TaMoC2 (space group P-3m1) was studied in PET-OMAD-S (machine-learned potential), where its G_VRH equals 204.1 GPa, its isotropic Young's modulus in the Voigt–Reuss–Hill (VRH) scheme equals 504.9 GPa, its C11 equals 532.4 GPa, its C12 equals 157.7 GPa, its C13 equals 210.3 GPa and its C33 equals 691.5 GPa.